Ca2Ge2Bi (space group Immm), no spin
functional: r2SCAN
energy of formation: -0.57 eV per atom

GaAl2CrO6 (space group Cm)
functional: r²SCAN+U
energy of formation: -2.79 eV per atom